Calculations on the (110) surface of Zr5Ir3Au7 [Imm2] with r²SCAN yield a surface energy of 1.34 J/m².